Computed values

According to r²SCAN, LiCa₂Mg₃Au₆ [Cmmm] has a volume of 19.5 Å³ per atom. At the vdW-DF level, La₂Rh₂Ag [P2/m] (+1.2% biaxial strain in the (001) plane) shows a density of states within about 0.2 eV of the Fermi level of 0.589 states/eV per atom. According to PBEsol, ScRh₂NiB [P4/mmm] has a density of states within about 0.2 eV of the Fermi level of 0.062 states/eV per atom, a shear modulus (Hill average) of 95.85 GPa, a Young's modulus (Hill average) of 249.1 GPa, an elastic constant C11 of 411.2 GPa, an elastic constant C12 of 124.6 GPa and an elastic constant C13 of 107.0 GPa. At the r²SCAN level, Sn2GeSi9 [P3m1] (+2.4% uniaxial strain along [0001]) shows a lattice constant a of 3.953 Å, a lattice constant c of 20.29 Å, a density of 3.404 g/cm³, a mean distance to the nearest neighbour of 2.431 Å, a shortest distance from Sn to its first shell of neighbours of 2.522 Å and a longest distance from Sn to its first shell of neighbours of 2.649 Å. At the PBEsol level, V₃Mo₃Al₂C₄ [P3m1] (on the lattice of Ta3Mo3Al2C4) shows a resistivity at 300 K of 86.1 μΩ cm. According to HSE06, delta-Pd₂Al₃ (remark: without LO-TO splitting) has a highest zone-center phonon frequency of 334 cm⁻¹. At the HSE06 level, Rb₂H₂S [I4/mmm] shows a lattice constant a of 5.628 Å, a lattice constant c of 7.540 Å, a density of 2.851 g/cm³ and a mean distance to the nearest neighbour of 2.255 Å. At the PET-OMAD-S (machine-learned potential) level, Pt₄Al₇Sn [P4̄3m] shows a formation energy of -0.81 eV per atom. At the r²SCAN+rVV10 level, SrPdH₄ [Immm] shows a formation energy of -0.46 eV per atom. At the MACE-MPA-0 (machine-learned potential) level, Ta₂Li [P2₁/m] shows a shear modulus (Hill average) of 30.74 GPa, a Young's modulus (Hill average) of 78.70 GPa, a Poisson's ratio (Hill average) of 0.280, a longitudinal speed of sound in a polycrystal of 2.946 km/s, a transverse speed of sound in a polycrystal of 1.628 km/s and an elastic Debye temperature of 207.6 K. At the r²SCAN level, PdAuZn [I4mm] (+2.25% biaxial strain in the (001) plane) shows a density of states within about 0.2 eV of the Fermi level of 0.313 states/eV per atom, a mean Fermi velocity of 8.646 10⁵ m/s, an energy relative to the unstrained cell of -0.116 meV/atom and a mean in-plane stress, positive in tension of 0.329 GPa. According to r²SCAN+SOC, ZrPt2S2Se4 [C2/m] has a hole mass (harmonic mean over directions) of 0.593 m_e. At the BEEF-vdW level, HfNbMoN₃ [P312] shows a formation energy of -0.92 eV per atom. At the HSEsol level, MgPtPdSi [F4̄3m] shows a computed band gap of 0.00 eV. According to PET-OMat-S (machine-learned potential), Ga₃PSb₂ [Imm2] has a mean lattice thermal conductivity at 300 K of 15.63 W/(m K) and a mean lattice thermal conductivity at 300 K with a single isotope of each element of 16.01 W/(m K). According to HSE06, GaAlN2 [R-3m] has a computed band gap of 3.80 eV.